{"formula": "pyrite-type MgO2", "case": "manganese substitutional on magnesium, 1 of 16 replaced", "xc": "MS0", "net spin moment of the cell [μB]": 5, "largest spin moment on one atom [μB]": 4.534}
{"formula": "HfPtPd2", "sg": "P4/mmm", "case": "copper substitutional on palladium, doped with 25% copper", "xc": "TPSS", "density of states within about 0.4 eV of the Fermi level [states/eV per atom]": 0.718}
{"formula": "Cu2CdGeTe4", "sg": "I-42m", "xc": "SCAN+rVV10", "theoretical widest gap near the Fermi level [eV]": 0.332, "theoretical gap between filled and empty levels [eV]": 0.000}
{"formula": "RhNbO4 (001)", "sg": "P2/c", "case": "10.2 Å slab", "xc": "HISS", "remark": "doubtful: it includes the strain energy of another functional's geometry", "surface energy [J/m²]": 1.7}
{"formula": "Ba2ZnNAs", "sg": "P2_1/m", "xc": "r²SCAN", "lattice constant a [Å]": 7.155, "lattice constant b [Å]": 4.189, "lattice constant c [Å]": 9.206}
{"formula": "YPd6Zn5", "case": "(010) film, film thickness ca. 12 Å, Miller indices {110} in the underlying tetragonal lattice, Ni substitution at the outermost Pd positions", "xc": "HSE06", "theoretical band gap [eV]": 0.0}
{"formula": "La2Y3ScTe6", "sg": "P-1", "case": "neutral vacancy on the lanthanum sublattice, 36 atoms per supercell", "xc": "HSE06", "density of states within about 0.4 eV of the Fermi level [states/eV per atom]": 0.509}
{"formula": "CdNiF4", "case": "(010) film, about 10 Å thick ({110} on the underlying tetragonal axes), with Cl for the outermost F", "xc": "HSE06", "electron affinity [eV]": 4.6}
{"formula": "In3Se2S", "sg": "P3m1", "case": "neutral vacancy on the selenium sublattice (site 1 of 4), 48 atoms per supercell", "xc": "r²SCAN+D3(BJ)", "mean outward shift of the defect site's first shell of neighbours [Å]": -0.253, "largest shift of a host atom [Å]": 0.256}
{"formula": "Ca2MgZn3", "sg": "P6_3/mmc", "case": "neutral zinc-on-calcium antisite defect, 36-atom simulation cell, with respect to the elemental phases", "xc": "HSE06", "remark": "doubtful: it includes the strain energy of another functional's geometry", "defect formation energy [eV]": 0.6}
{"formula": "Ti5Se4", "sg": "I4/m", "case": "phosphorus substitutional on selenium, 1 of 12 replaced", "xc": "HISS", "density of states within about 0.4 eV of the Fermi level [states/eV per atom]": 0.474}
{"formula": "Na2TaVSe4", "sg": "P-6m2", "case": "I substituting for Se (3-fold site), 1 in 16", "xc": "mTASK", "largest spin moment on one atom [μB]": 2.481}
{"formula": "Nb2Ru6B (111)", "sg": "Fm-3m", "case": "9.1 Å slab", "xc": "r²SCAN", "surface energy [J/m²]": 2.8}
{"formula": "V2Ti2O7 (010)", "sg": "C2/m", "case": "12.8 Å slab", "xc": "HSE06", "ionization potential [eV]": 5.7}
{"formula": "HfNH (110)", "sg": "F-43m", "case": "10.4 Å slab", "xc": "HSE06", "electron affinity [eV]": 2.2}
{"formula": "In8As7Sb", "sg": "I-42m", "xc": "HSE06", "theoretical widest gap near the Fermi level [eV]": 0.288, "theoretical gap between filled and empty levels [eV]": 0.288}